BiAlB₂O₆ [C2, monoclinic] | MS2 (remark: doubtful: it includes the strain energy of another functional's geometry) | mixing energy relative to BiB₃O₆ and BiAl₃O₆ in the C2 structure: -32.87 meV/atom